First-principles data

With r2SCAN, we obtain for V₂EuCa₂O₈ [#166] a separation of the two highest valence bands in the VBM spin channel of 0.00 eV.
With r2SCAN, we obtain for TcMg₂SrN₄ [#31] a separation of the two highest valence bands in the VBM spin channel of 0.00 eV.
Calculations on Sn₂MnSr₂O₈ [#12] with r2SCAN+U yield a separation of the two highest valence bands in the VBM spin channel of 0.06 eV.
Calculations on Li2PuSn3Se6 [C2/m] with r2SCAN+rVV10 yield a separation of the two highest valence bands in the VBM spin channel of 0.12 eV.
With r2SCAN+U, we obtain for TaCe₂NaO₆ [#14] a separation of the two highest valence bands in the VBM spin channel of 0.00 eV and a separation of the valence-band edges of the two spin channels of 2.70 eV.
With r2SCAN+rVV10, we obtain for Al₂PuK₂Sb₄ [#12] a separation of the two highest valence bands in the VBM spin channel of 0.06 eV.
With r2SCAN+U, we obtain for cobalt pyrophosphate [#14] a separation of the two highest valence bands in the VBM spin channel of 0.00 eV.
Calculations on Al2CrS4 [I-4] with r2SCAN yield a separation of the two highest valence bands in the VBM spin channel of 0.00 eV.